Computed values

Within r²SCAN on HSE06 geometries, the Li_Al–Ge_Al complex in wurtzite AlN (#186) (charge +1, spin 1, about C1 symmetry, nucleus: Al with 4 N at 1.86 to 1.89 Å, 1.89 Å from the atom with the most spin) (remark: the ground state is unsure; the isotropic part lacks core polarization) is found to have an isotropic hyperfine parameter a for ²⁷Al of -13.7 MHz and a b(²⁷Al) = (A∥ − A_iso)/2 of 0.38 MHz.
Ge on Al's site next to Zr on Al's site in alpha-Al2O3 (R-3c) (charge +1, spin 1/2, about C3 symmetry, nucleus: Al with 6 O at 1.83 to 1.98 Å, 3.41 Å from the atom with the most spin, mean of 3 alike) was studied in DD-PBE0 on HSE06 geometries (remark: this charge is never the stable one; the isotropic part lacks core polarization), where its isotropic hyperfine parameter a for ²⁷Al equals 3.96 MHz and its b(²⁷Al) = (A∥ − A_iso)/2 equals 0.61 MHz.